First-principles data

DFT (r2SCAN) run on NbRuRhAl, (110)-oriented film, about 8 Å thick, with Ga for the outermost Al finished: density of states within about 0.2 eV of the Fermi energy = 0.552 states/eV per atom
MEAM (force field) run on MnFe3Ni2 (C2/m, No. 12), (001) surface plane, 5.2 Å film finished: surface energy σ = 2.1 J m⁻²